Calculated properties

N1 Zr4 in Pm-3m, #221 was studied in r2SCAN, where its 450 nm reflectance equals 52 %, its 550 nm reflectance equals 54 %, its 633 nm reflectance equals 55 % and its 650 nm reflectance equals 56 %. Within r2SCAN, WRu3Ga2 in P4/mmm is found to have a 450 nm reflectance of 54 %, a 550 nm reflectance of 52 %, a 633 nm reflectance of 53 % and a 650 nm reflectance of 52 %. Within r2SCAN+rVV10, B1 Ca1 Rh1 in P4/nmm, #129 is found to have a 450 nm reflectance of 28 %, a 550 nm reflectance of 48 %, a 633 nm reflectance of 53 % and a 650 nm reflectance of 53 %. Fe2 Pd1 Ta1 in P4/mmm, #123 was studied in r2SCAN, where its 450 nm reflectance equals 61 %, its 550 nm reflectance equals 60 %, its 633 nm reflectance equals 57 % and its 650 nm reflectance equals 56 %. B2 LaAg was studied in r2SCAN, where its 450 nm reflectance equals 44 %, its 550 nm reflectance equals 54 %, its 633 nm reflectance equals 50 % and its 650 nm reflectance equals 52 %. As1 Ni3 Zn2 in R-3m, #166 was studied in r2SCAN, where its 450 nm reflectance equals 48 %, its 550 nm reflectance equals 54 %, its 633 nm reflectance equals 58 % and its 650 nm reflectance equals 59 %. Within r2SCAN, N5 O1 Zr6 in C2/m, #12 is found to have a 450 nm reflectance of 75 %, a 550 nm reflectance of 84 %, a 633 nm reflectance of 87 % and a 650 nm reflectance of 88 %. Within r2SCAN, Ag2 Se6 Sn3 in C2/m, #12 is found to have a 450 nm reflectance of 34 %, a 550 nm reflectance of 39 %, a 633 nm reflectance of 39 % and a 650 nm reflectance of 39 %. Within r2SCAN+rVV10, As2 Au1 Sn4 in P-1, #2 is found to have a 450 nm reflectance of 63 %, a 550 nm reflectance of 66 %, a 633 nm reflectance of 67 % and a 650 nm reflectance of 68 %. Within r2SCAN, Dy3Cu4Si4 in Immm is found to have a 450 nm reflectance of 47 %, a 550 nm reflectance of 45 %, a 633 nm reflectance of 50 % and a 650 nm reflectance of 50 %. Y3In2Al in P4/mmm was studied in r2SCAN, where its 450 nm reflectance equals 62 %, its 550 nm reflectance equals 60 %, its 633 nm reflectance equals 62 % and its 650 nm reflectance equals 62 %. Within r2SCAN, Au1 Ba3 Ca1 in Pm-3m, #221 is found to have a 450 nm reflectance of 49 %, a 550 nm reflectance of 66 %, a 633 nm reflectance of 72 % and a 650 nm reflectance of 70 %. Cs4 H6 Ir1 in R-3c, #167 was studied in r2SCAN+rVV10, where its 450 nm reflectance equals 6 %, its 550 nm reflectance equals 4 %, its 633 nm reflectance equals 2 % and its 650 nm reflectance equals 2 %. Within r2SCAN, Ca2 In3 Pd1 in Pmm2, #25 is found to have a 450 nm reflectance of 49 %, a 550 nm reflectance of 65 %, a 633 nm reflectance of 59 % and a 650 nm reflectance of 57 %. Within r2SCAN, Cu4 Sc3 Si4 in Immm, #71 is found to have a 450 nm reflectance of 49 %, a 550 nm reflectance of 51 %, a 633 nm reflectance of 50 % and a 650 nm reflectance of 50 %. Au2 In2 La1 in P4/nmm, #129 was studied in r2SCAN, where its 450 nm reflectance equals 44 %, its 550 nm reflectance equals 51 %, its 633 nm reflectance equals 61 % and its 650 nm reflectance equals 61 %.